Simulation summary

With MACE-MPA-0 (machine-learned potential), we obtain for orthorhombic AlAgSe$_{2}$ in Ama2 a heat of formation of -0.54 eV per atom.

Calculations on rhombohedral Al$_{2}$Ga$_{3}$In$_{2}$Sb$_{7}$ in R3m with PET-OMat-S (machine-learned potential) yield a heat of formation of -0.12 eV per atom.

With PET-MAD-S 1.6 (machine-learned potential), we obtain for AlGaS2Te in Pmm2 a heat of formation of -0.90 eV per atom.

Calculations on rhombohedral BiIn$_{2}$S in R$\bar{3}$m with GGA-PBEsol yield a heat of formation of -0.15 eV per atom.

With LDA, we obtain for trigonal U$_{2}$SbN$_{2}$ in P$\bar{3}$m1 (remark: doubtful) a heat of formation of -1.24 eV per atom.

Calculations on Ca2CuGe2 in C2/m with BEEF-vdW (remark: doubtful: it includes the strain energy of another functional's geometry) yield a heat of formation of -0.52 eV per atom.

With LDA, we obtain for rhombohedral MoTiCN in R3m a heat of formation of -0.98 eV per atom.

Calculations on In2B2N3As in Imm2 with AM05 (remark: doubtful: it includes the strain energy of another functional's geometry) yield a heat of formation of 0.06 eV per atom.

Calculations on tetragonal Cd$_{2}$GeSe$_{4}$ in I$\bar{4}$2m with MACE-MPA-0 (machine-learned potential) yield a heat of formation of -0.48 eV per atom.

With HSE, we obtain for hexagonal CuTaSi in P6$_{3}$/mmc a heat of formation of -0.24 eV per atom.

With r²SCAN, we obtain for TaNb2Ni2Al7 in Cm a heat of formation of -0.31 eV per atom.

Calculations on cubic Pd$_{3}$NiFe$_{12}$ in Pm$\bar{3}$m with PET-OMat-S (machine-learned potential) yield a heat of formation of 0.08 eV per atom.